First-principles data

Crystal; System; Functional; Remark; Mass-weighted displacement ΔQ between charge states -1 and -2 [amu^½ Å]; Largest atomic displacement between the -1 and -2 charge states [Å]
hexagonal La₂O₃; Sb(La), overall spin moment 1 μB when the defect charge is -1, 0 μB when it is -2, metastable arrangement when it is -1; HISS; one charge is never the lowest (negative U); 3.73; 0.22